DFT results

tetragonal HfAlC$_{2}$ in P4/mmm, +2.4% [001] uniaxial strain, lateral dimensions fixed; PET-MAD-S 1.6 (machine-learned potential); lowest zone-center optical phonon frequency (negative if imaginary) 224.8 cm^-1
Y2Hf2O7 in C2/m; DFT-HSE06; E$_{f}$ -3.71 eV per atom
In4GaAs4Sb in I-4m2, +0.75% biaxial strain in the (001) plane; DFT-HSE06; atomic volume 28.7 Å3/atom
tetragonal Nb$_{8}$Ag in I4/mmm; vdW-DF2; atomic volume 19.3 Å3/atom
triclinic Zn$_{4}$SeS$_{3}$Br$_{4}$ in P1; DFT-PBEsol; atomic volume 24.1 Å3/atom
PdPtBr6 in R-3; SG4; near-Fermi-level density of states (DOS, window half-width ≈ 0.2 eV) 0.729 states/eV per atom
trigonal InAuNiSn in P3m1, +1.5% isotropic strain within the (11-20) plane; DFT-r2SCAN (remark: doubtful); E$_{strain}$ 3.314 meV/atom
trigonal SnPbSi in P-3m1; DFT (LDA) (remark: without LO-TO splitting); highest Γ-point phonon frequency 318 cm^-1
CdI2-type silicon disulfide in P-3m1, uniaxial strain ∥ [11-20]: +1%; vdW-DF3-opt2; E$_{strain}$ 1.035 meV/atom; uniaxial stress σ (positive in tension) 1.813 GPa
HfZr2C in C2/c; DFT-PBEsol; atomic volume 18.3 Å3/atom
CuAlSn2O6 in R3, at 8 GPa; SevenNet-0 (machine-learned potential); lowest zone-center optical phonon frequency (negative if imaginary) 89.84 cm^-1
monoclinic AuMnO$_{2}$ in C2/m, in the AgMnO$_{2}$ lattice; MS-PBEl; largest on-site spin moment 3.730 μB
monoclinic ordered KBa$_{0.5}$Sr$_{0.5}$I$_{3}$ in C2/m; DFT-r2SCAN; effective mass of electrons 0.78 m_e
orthorhombic ordered CdSe$_{0.6}$Te$_{0.4}$ in Imm2, +1.6% isotropic strain within the (010) plane; DFT-HSE06; atomic volume 32.0 Å3/atom
monoclinic ZrNbSe$_{2}$Te$_{2}$ in P2/m; HSE06+D3(BJ); calculated E$_{gap}$ 0.00 eV
monoclinic SbSeCl in C2/m; HSE03; calculated smallest direct gap 1.899 eV
YScV2O8 in I-4, +1.5% biaxial strain in the (001) plane; DD-r²SCANH; calculated smallest direct gap 4.665 eV
monoclinic ordered Sn$_{0.25}$Si$_{0.5}$Ge$_{0.25}$ in Cm; DFT (LDA); ΔE$_{mix}$ vs. Cm SnSi$_{3}$ and Cm SnGe$_{3}$ 9.329 meV/atom
trigonal AuPt$_{2}$ in P-3m1, in the IrPt$_{2}$ lattice; DFT-HSE06; calculated E$_{gap}$ 0.00 eV
tetragonal Ag$_{2}$AlBS$_{4}$ in I-4, +1.5% (001) biaxial strain, out-of-plane dimension fixed; DFT-PBEsol; static k value 9.5
tetragonal MgScV$_{2}$N in P4/mmm; DFT-PBEsol; calculated E$_{gap}$ 0.00 eV
orthorhombic Sn$_{3}$S$_{2}$Se in Immm; optB88-vdW; atomic volume 26.8 Å3/atom
vacancy-ordered double perovskite rubidium hexabromostannate, +2.25% (001) biaxial strain, out-of-plane dimension fixed; DFT-r2SCAN; mean nearest-neighbor separation 2.898 Å; d$_{min}$(Br–first shell) 2.622 Å; first-shell Br bond distance (max.) 2.632 Å
InAl4P4As in R3m; DFT-HSE06; calculated smallest direct gap 2.804 eV